formula, case, theory, remark, "reaction energy, ΔE [eV]"
"Si dangling bond bonded to two Si atoms and one Ge atom near the SiO2/strained Si0.75Ge0.25(110) interface, Si0.75Ge0.25 at the in-plane lattice constant of Si", "0.8 Å into the Si0.75Ge0.25 from interface 2, total charge 0, reaction: Si-H → bare Si + H in a nearby bond", HSE06, one path at one site in one model; the products have a lower arrangement; this method missed its lab check, 2.07
O-vacancy defect near the interface between Al2O3 and GaN(0001), "1.1 Å into the amorphous Al2O3 from interface 2, the N face, (000-1), of GaN against Al2O3, total charge +2, reaction: among the atoms of H in the O vacancy + H on a nearby anion, a step that breaks N-H, Al-H, Al-O, Al-H and Al-O and forms N-Al, Al-H, Al-H and O-H", r2SCAN, one path at one site in one model; not checked against measurements, -0.15
ordinary C-O bond near the interface of SiO2 with 4H-SiC(1-100), "0.4 Å into the amorphous SiO2 from interface 1, total charge 0, reaction: C-O + H2O → C-OH + H-O", r2SCAN, one path at one site in one model; may include a change elsewhere in the stack; the reactants have a lower arrangement; the products have a lower arrangement; not checked against measurements, 0.52
near-interface As dangling bond back-bonded to three Ga atoms in HfO2/GaAs(110), "1.2 Å into the GaAs from interface 2, the lower (110) face of GaAs against HfO2, total charge 0, reaction: As• + H2O → As-OH + H", HSE06, "one path at one site in one model; the released atom ends up bonded, not free; an end point may not be fully relaxed; the end is hardly a minimum; the path dips below its start; not checked against measurements", 2.08
near-interface N dangling bond back-bonded to three Ga atoms in Al2SiO5/GaN(0001), "1.1 Å into the GaN from interface 2, the N face, (000-1), of GaN against Al2SiO5, total charge +1, reaction: among the atoms of N-H + H on an anion, a step that breaks N-H and O-H and forms N-H and O-H", HSE06, one path at one site in one model; the reactants have a lower arrangement; not checked against measurements, 0.00
V_O near an interface of HfO2/SiO2/Si(110), "0.5 Å into the amorphous SiO2 from interface 1, the upper (110) face of Si against SiO2, total charge +1, reaction: among the atoms of Si-H-Si, a step that breaks Si-H and forms Si-Si and O-H", HSE06, one path at one site in one model; the products have a lower arrangement; not checked against measurements, 0.26
regular Si-N bond adjacent to the Si3N4/Si(001) interface, "1.8 Å into the amorphous Si3N4 from interface 1, total charge 0, reaction: among the atoms of Si-N + H2O, a step that breaks Si-N and O-H and forms Si-O and N-H", HISS, one path at one site in one model; not checked against measurements, -0.32
a regular Si-Si bond near the interface of SiO2 on Si0.5Ge0.5(001) strained to Si, "1.6 Å into the Si0.5Ge0.5 from interface 1, total charge 0, reaction: Si-Si + HCl → Si-Cl + H-Si", HISS, one path at one site in one model; not checked against measurements, 0.51
"As dangling bond (backed by one Al, one Ga and one In) near the interface of Al2O3 on As-terminated In0.5Ga0.5As(001)", "1.0 Å into the In0.5Ga0.5As from interface 2, the lower As-terminated (001) face of In0.5Ga0.5As against Al2O3, total charge 0, reaction: As• + H2O → As-OH + H", LC-ωPBE, "one path at one site in one model; the dangling bond's spin starts on another atom; the released atom ends up bonded, not free; an end point may not be fully relaxed; the path dips below its start; not checked against measurements", 0.74
germanium dangling bond back-bonded to three germanium atoms near the interface of HfO2 with Ge(001), "0.7 Å into the Ge from interface 2, the lower (001) face of Ge against HfO2, total charge 0, reaction: Ge-H + HF → Ge-F + H2", HSE06, one path at one site in one model; an end point may not be fully relaxed; the path dips below its start; not checked against measurements, 0.36
silicon dangling bond back-bonded to three silicon atoms near the interface of HfO2 with Si(001), "0.6 Å into the Si from interface 1, the upper (001) face of Si against HfO2, total charge 0, reaction: Si-H + H′2 → Si-H′ + HH′", r2SCAN+rVV10, one path at one site in one model; an end point may not be fully relaxed; the same calculation in HSE06 missed its lab check, 0.11
a Ga dangling bond (backed by three N) near the interface of SiO2 on GaN(1-100), "0.7 Å into the GaN from interface 2, total charge 0, reaction: Ga• + HF → Ga-F + H", LC-ωPBE, one path at one site in one model; an end point may not be fully relaxed; not checked against measurements, 0.64